Computed values

* (2×1) Si(001) with H termination everywhere else, band of the twist of SiH2 bonded to Ge and Si (mixed with the rock of SiH3 bonded to Si; wag of SiH2 bonded to Ge and Si; one mode per cell) at the reacting site after the step Si2H6(g) → Si2H5* + H* (at the two atoms of one dimer (bare Si and bare Ge)), computational cell 2.4 nm² in area: r²SCAN+rVV10 (remark: the product may have lower forms) vibrational frequency in the harmonic approximation 664 cm⁻¹, harmonic frequency ω of the deuterated analog (D for H) 488 cm⁻¹
* gas-phase reaction SnCl3(NEtMe) → SnHCl3 + MeN=CHMe: transition-state theory on r²SCAN-D4//PBE0-D3(BJ) (remark: not checked against measurements) log10 of the first-order rate coefficient at the high-pressure limit, in s⁻¹, at 200 °C -9.1, log10 of the first-order rate coefficient at the high-pressure limit, in s⁻¹, at 300 °C -5.2, log10 of the first-order rate coefficient at the high-pressure limit, in s⁻¹, at 400 °C -2.4